Sr₂InGa₄Al₃ (P-4m2) | r²SCAN | G-modulus: 30.2 GPa | elastic modulus (E): 77.0 GPa | transverse contraction ratio: 0.27 | density: 4.87 g/cm^3 | hydrostatic bulk modulus: 56.3 GPa | universal elastic anisotropy index: 0.36
TiV₂Mo₆ (C2/m) | r²SCAN | elastic stiffness constant C44: 102 GPa | elastic stiffness constant C55: 109 GPa | elastic stiffness constant C66: 103 GPa | elastic stiffness constant C15: -23.7 GPa | elastic stiffness constant C25: 33.9 GPa | elastic stiffness constant C35: -17.0 GPa
eriochalcite (CuCl₂·2H₂O) | r²SCAN+rVV10 | calculated smallest direct gap: 1.50 eV
SiBiP (Pc) | r²SCAN+rVV10 | reflectance at a wavelength of 450 nm: 42 % | reflectance at a wavelength of 550 nm: 36 % | reflectance at a wavelength of 633 nm: 30 % | reflectance at a wavelength of 650 nm: 29 %
ZrTiSnO₆ (P4₂nm) | r²SCAN with spin–orbit coupling | VB spin splitting: 0.00 meV | spin splitting ΔCB: 0.00 meV
RbNaZnBr₄ (P2₁/m) | r²SCAN+rVV10 | E_form: -1.53 eV/atom
ThMoTe₂O₉ (C2/c) | r²SCAN | EFG tensor eigenvalue Vzz for Th: 23.1 ×10²¹ V/m² | EFG asymmetry (Th): 0.80 | modulus of the thorium nuclear quadrupole coupling e²Qq/h: 1736 MHz | highest nuclear quadrupole resonance frequency of thorium: 474 MHz | EFG tensor eigenvalue Vzz for Mo: 7.01 ×10²¹ V/m² | EFG asymmetry (Mo): 0.26
Ti₄V₃Mn₅ (Amm2) | r²SCAN | number of electrons in occupied 3d states per Ti atom: 2.9 | mean energy of the filled titanium 3d states measured from the Fermi level: -1.53 eV | number of electrons in occupied 3d states per V atom: 4.0 | mean energy of the filled vanadium 3d states measured from the Fermi level: -1.81 eV | number of electrons in occupied 3d states per Mn atom: 5.8 | mean energy of the filled manganese 3d states measured from the Fermi level: -2.19 eV
Hf₂RhCu (P4/mmm) | r²SCAN | interband imaginary permittivity ε″ at 3 eV: 7.5 | interband imaginary permittivity ε″ at 5 eV: 11
Sr2Ir12Si7 (P-3) | r²SCAN | free-carrier plasma energy without interband screening: 2.46 eV | minimum unscreened plasma energy over polarizations: 1.87 eV | lowest-energy plasmon: 20.68 eV | solar absorptivity of the opaque material: 45 % | visible light transmission (VLT) through a 10 nm film: 23 % | width of the hyperbolic region: 0.00 eV
Li2YUF8 (I-4) | r²SCAN+U | me*: 14.00 m_0
CrTi₂O₅ (P-1) | r²SCAN+U | largest sphere-integrated spin magnetic moment: 2.44 μB | stabilization energy of the best altermagnetic state over the best competing magnetic state: -55 meV per magnetic atom
Th₂Zn₂In (Cmmm) | r²SCAN | ρλ product along the least favorable axis: 28.6 ×10⁻¹⁶ Ω m²
SrGa2S4 (I422) | r²SCAN | compression modulus: 39 GPa
Sr2Zn5Ga3 (P-4m2) | r²SCAN | interband imaginary permittivity ε″ at 3 eV: 12 | interband imaginary permittivity ε″ at 5 eV: 5.0
Hf₂CoGe₂ (C2/m) | r²SCAN | number of electrons in occupied 5d states per Hf atom: 3.1 | mean energy of the filled hafnium 5d states measured from the Fermi level: -2.51 eV | number of electrons in occupied 3d states per Co atom: 8.0 | mean energy of the filled cobalt 3d states measured from the Fermi level: -1.78 eV | number of electrons in occupied 4s states per Ge atom: 1.3 | mean energy of the filled germanium 4s states measured from the Fermi level: -9.50 eV
DyPdGa2 (Cmcm) | r²SCAN | interband imaginary permittivity ε″ at 0.5 eV: 32 | interband imaginary permittivity ε″ at 0.75 eV: 27 | interband imaginary permittivity ε″ at 1 eV: 32 | interband imaginary permittivity ε″ at 1.25 eV: 32 | interband imaginary permittivity ε″ at 1.5 eV: 23 | interband imaginary permittivity ε″ at 2 eV: 17
ZrNb₂Ge (Cmcm) | r²SCAN | ε′(633 nm): -2.7 | Im(ε) at 633 nm: 23
NaUCl₆ (C2/m) | r²SCAN+rVV10 shifted to the HSE06 gap | index of refraction along b at a wavelength of 589 nm: 1.80 | refractive index at 589 nm at 28° to the c axis: 1.81 | refractive index at 589 nm in a direction 44° from the a axis: 1.81
Ti3IrPd2 (P4/mmm) | r²SCAN | Bader volume averaged over Ti sites: 10.2 Å^3 | Bader volume averaged over Ir sites: 20.8 Å^3 | Bader volume averaged over Pd sites: 20.3 Å^3
Ti₂GaAl₅ (Pbam) | r²SCAN | interband ε2 averaged over 800–2500 nm: 26
Sc₂AgSn (Fm-3m) | r²SCAN | DOS(EF) (with SOC): 0.51 per eV per atom
Ti₂V₂Ga₃ (Cmmm) | r²SCAN | volume: 14.7 Å^3/atom
Hf₅Sb₉ (P4/n) | r²SCAN | volume: 24.1 Å^3/atom